Computed values

- ordered GaAs0.75Sb0.25 in Cm, (001) in-plane biaxial strain of +1%: GFN1-xTB (tight binding) energy difference ΔE with respect to the unstrained lattice 1.441 meV/atom, avg. in-plane stress (+ = tension) 0.882 GPa
- PAsO4 in Pnma, (001) in-plane biaxial strain of -0.8%: rev-vdW-DF2 hole effective mass (harmonic mean over directions) 2.726 m0